DFT results

formula, symmetry, case, method, remark, nominal tensile strain at the stress maximum [%]
WS2, #194, "2H phase, stretched in the [10-10] direction, transverse and shear stresses relaxed", optB88-vdW, not checked against measurements, 25
TiO2, #136, "rutile-type, tension parallel to [110] (other stress components fully relaxed)", PBEsol, not checked against measurements; in r2SCAN an instability sets in before the peak, 13.8
IrO2, #136, "rutile-type, tension parallel to [110] (other stress components fully relaxed)", RPBE, not checked against measurements; in r2SCAN an instability sets in before the peak, 12.5
Al2Pt, #225, "fluorite structure, uniaxial tension along [210], all other stress components relaxed", RPBE, not checked against measurements; in r2SCAN an instability sets in before the peak, 32.5
Ti5Si3, #193, "Mn5Si3-type crystal, [2-1-10] tensile test, cell otherwise free to relax", r2SCAN, "not checked against measurements; run without spin, though a magnetic state lies lower at the highest stress", 20
CoSi, P213, "B20 structure, in tension along [100], other stresses relaxed", r2SCAN, not checked against measurements, 25
Ga2O3, #167, "corundum phase, under uniaxial tensile stress in the [2-1-10] direction", RPBE, not checked against measurements; in r2SCAN an instability sets in before the peak, 10.6
SnS2, #164, "1T polytype, uniaxial tension along [2-1-10], all other stress components relaxed", optB88-vdW, not checked against measurements; in r2SCAN+rVV10 an instability sets in before the peak, 27.5